First-principles data

According to r2SCAN, Li8MgAl10O20 (P-1) has a volume of 8.2 Å³ per atom.
According to RPBE, the (001) surface of CsPd15BS2 (P1) has an adsorption energy of H by RPBE of 0.01 eV.
According to r2SCAN+rVV10, tellurium dioxide (P42/mbc) has a density of 5.53 g/cm³, an energy above competing phases of 48 meV/atom and a cohesive energy of 3.79 eV/atom. In experiments on TeO2 (P41212), the cohesive energy is 3.57 eV per atom (heats of formation). In experiments on TeO2 (paratellurite, P41212), the density is 6 g/cm³ (293 K).
At the r2SCAN level, CaLa2ZrO6 (Ibca) shows a formation energy of -3.58 eV per atom.
At the HSE06+D3 level, TlBi2B5O12 (Pnma) shows a calculated least direct gap of 3.51 eV, a calculated band gap with spin-orbit coupling of 3.48 eV, a density of 6.08 g/cm³ and an energy above competing phases of 67 meV/atom.
According to r2SCAN, Ba4AgGa6AsSe10S6 (Pm) has a net magnetic moment of 0.00 μB per atom.
According to r2SCAN, MgB3N (Immm) has a formation energy of -0.42 eV per atom.
At the the study of doping limits (r2SCAN+rVV10, against HSE06's band edges) level, zinc telluride (Pa-3) shows a p-type doping limit above the valence-band top of -0.58 eV and a n-type doping limit below the conduction-band bottom of -0.01 eV.
At the HSE06 level, Pb2TiO4 (P42/mbc) shows a calculated band gap of 2.54 eV.
According to r2SCAN, Ni7Pd3Au2 (P-1) has a formation energy of 0.06 eV per atom.
According to r2SCAN, AgCu3O4 (Pmmm) has a formation energy of -0.61 eV per atom.
At the r2SCAN level, Bi2MgSe4 (Imma) shows a density of 6.58 g/cm³, an energy above competing phases of 84 meV/atom and a cohesive energy of 2.99 eV/atom.